Calculated properties

| Crystal | Case | Theory | Remark | Ir 4f7/2 core-level binding energy relative to E$_{F}$ (calibrated against one experimental peak) [eV] | Ir 4f7/2 binding energy shift relative to the substrate peak [eV] |
|---|---|---|---|---|---|
| pristine Ir(111) | surface Ir atom (bonded to H and 9 Ir, and to C of the adsorbate; level with the adsorbate-free surface's top heavy atom) beside intact adsorbed CoCp2, 0.98 nm⁻² coverage | RPBE ΔSCF on r²SCAN+rVV10 geometries | its lab check passed, but had no case like this; partly dissociated, with a bond stretched by over 18% | 60.60 | -0.21 |